Rb2NiPdF6 (rubidium nickel palladium fluoride) (P4/mmm) (element: Pd) was studied in r²SCAN+U+V, where its mean U by linear response in r2SCAN equals 5.20 eV and its mean V to the ligands by linear response in r2SCAN equals 1.57 eV.